We ran DFT-r2SCAN on tetragonal Cd2HgSe3 in P-4m2 (remark: without LO-TO splitting) and found that its ω_max(Γ) is 192 cm-1.